| Crystal | Space group | Case | Method | Remark | Result |
|---|---|---|---|---|---|
| orthorhombic ordered Al2Zr0.5Ti0.5O5 | Amm2 | - | r2SCAN+D3(BJ)-ATM | - | hole mass (harmonic mean over directions) 1.125 m_e |
| kesterite Cu2CdGeS4 | I-4 | - | vdW-DF-C09 | - | hole mass (harmonic mean over directions) 0.205 m_e |
| cubic K2PdH6 | Fm-3m | - | WC | doubtful | hole mass (harmonic mean over directions) 2.692 m_e |
| rhombohedral KLaIn2I6 | R3 | - | DFT-PBEsol | - | hole mass (harmonic mean over directions) 0.746 m_e; shear modulus (Hill average) 2.29 GPa; Young's modulus (Hill average) 6.42 GPa; elastic constant C11 16.61 GPa; elastic constant C12 13.46 GPa |
| LiZn2GaSe4 | I-42m | - | DFT-r2SCAN | - | hole mass (harmonic mean over directions) 0.416 m_e |
| Mg4ZnSe2Te3 | R3m | - | AM05+U | - | hole mass (harmonic mean over directions) 0.454 m_e |
| HgTl2PbCl4 | C2/m | - | DFT-PBEsol | - | hole mass (harmonic mean over directions) 0.492 m_e; shear modulus (Hill average) 7.37 GPa; Young's modulus (Hill average) 19.59 GPa; Poisson's ratio (Hill average) 0.330; longitudinal speed of sound in a polycrystal 2.074 km/s |
| Rb2K2HgP2 | R-3m | - | DFT-r2SCAN | - | hole mass (harmonic mean over directions) 1.868 m_e |
| monoclinic W2MoS3Se3 | Cm | - | DFT (LDA) | - | hole mass (harmonic mean over directions) 0.797 m_e |
| tetragonal Li2RaSnSe4 | I-42m | - | r2SCAN+D3(BJ) | - | hole mass (harmonic mean over directions) 0.806 m_e |
| trigonal Be8SeO7 | P3m1 | - | AM05 | - | hole mass (harmonic mean over directions) 0.763 m_e |
| Al3GaS2Te4 | P1 | - | DFT-PBEsol | - | hole mass (harmonic mean over directions) 0.458 m_e; shear modulus (Hill average) 17.06 GPa; Young's modulus (Hill average) 41.78 GPa; highest zone-centre vibration of the computed cell 459.1 cm⁻¹; energy of mixing from Ga2STe2 and Al2STe2 in the Imm2 structure 1.627 meV/atom; Poisson's ratio (Hill average) 0.225 |
| RbLiCd3O4 | Cm | - | DFT-r2SCAN | doubtful: two programs disagree under PBEsol | hole mass (harmonic mean over directions) 0.940 m_e |
| tetragonal MgPbC4N4S4 | I-4 | - | DFT-PBEsol | doubtful | hole mass (harmonic mean over directions) 1.956 m_e |
| InAl4P3As2 | R3m | - | DFT-PBEsol | - | hole mass (harmonic mean over directions) 0.311 m_e; shear modulus (Hill average) 39.77 GPa; Young's modulus (Hill average) 101.7 GPa; elastic constant C11 137.2 GPa; elastic constant C12 50.08 GPa |
| triclinic Rb2SiSe3 | P-1 | - | DFT (LDA) | - | hole mass (harmonic mean over directions) 1.562 m_e |
| monoclinic In2ScAsS3 | Cm | - | SCAN+rVV10 | doubtful | hole mass (harmonic mean over directions) 0.637 m_e |
| rhombohedral MgSc2SnO6 | R3 | - | DFT-r2SCAN | doubtful | hole mass (harmonic mean over directions) 8.189 m_e |
| monoclinic ordered CdI0.5Cl2.5 | C2 | - | DFT-PBEsol | doubtful | hole mass (harmonic mean over directions) 8.689 m_e |
| orthorhombic BaSn3Te4 | Cmmm | - | GLLB-SC | - | hole mass (harmonic mean over directions) 0.090 m_e |
| trigonal ordered Ga0.5Al0.5N | P3m1 | under 9 GPa pressure | GLLB-SC | - | hole mass (harmonic mean over directions) 0.837 m_e |
| NaRhTe2 | R3m | - | DFT-HSE06 | doubtful | hole mass (harmonic mean over directions) 0.675 m_e |
| Zn2In2O5 | R3m | - | SCAN+rVV10 | - | hole mass (harmonic mean over directions) 1.990 m_e |
| rhombohedral CaPbSe2 | R-3m | - | DFT-PBEsol | - | hole mass (harmonic mean over directions) 0.266 m_e; shear modulus (Hill average) 30.09 GPa; Young's modulus (Hill average) 75.83 GPa; elastic constant C11 88.17 GPa; elastic constant C12 27.38 GPa |
| Cs2VOF5 | I4mm | - | DFT-r2SCAN | doubtful | hole mass (harmonic mean over directions) 7.071 m_e |
| rhombohedral Cu3TaS3Se | R3m | - | DFT-r2SCAN | - | hole mass (harmonic mean over directions) 0.753 m_e |
| monoclinic ZrSnBr8 | P2 | - | optB88-vdW | doubtful | hole mass (harmonic mean over directions) 1.283 m_e |
| tetragonal ordered Mg0.5Zn0.25Cd0.25Se | I-4 | - | DFT-r2SCAN | - | hole mass (harmonic mean over directions) 0.429 m_e |
| tetragonal Ga2GeSe | I-42d | - | DFT-PBEsol | - | hole mass (harmonic mean over directions) 0.064 m_e; shear modulus (Hill average) 32.13 GPa; Young's modulus (Hill average) 81.20 GPa; elastic constant C11 85.25 GPa; elastic constant C12 44.82 GPa |
| MgCdZn3S5 | R3m | - | DFT-r2SCAN | - | hole mass (harmonic mean over directions) 0.607 m_e; shear modulus (Hill average) 26.48 GPa; Young's modulus (Hill average) 70.47 GPa; elastic constant C11 105.5 GPa; elastic constant C12 52.86 GPa |
| perovskite KZnF3 | Pm-3m | - | DFT (LDA) | doubtful | hole mass (harmonic mean over directions) 1.044 m_e |
| tetragonal LuSbO4 | I41/a | - | DFT-r2SCAN | doubtful | hole mass (harmonic mean over directions) 3.126 m_e |